Within RPBE//r2SCAN+rVV10, the etch step *Hf + *OH + HF(g) + HF(g) → *Hf-F + HF(g) + H2O(g) (HF turning OH into H2O, with a second HF as the proton's relay) on hydroxylated monoclinic HfO$_2$ ($\bar{1}$11) surface with 2.3 terminal OH/nm² and 2.3 bridging OH/nm² (cell area 1.31 nm²) (remark: not checked against measurements; a better way to the gas may need less; no saddle was found) is found to have an effective barrier including desorption, defined as the largest rise from any state to a later state of 1.09 eV.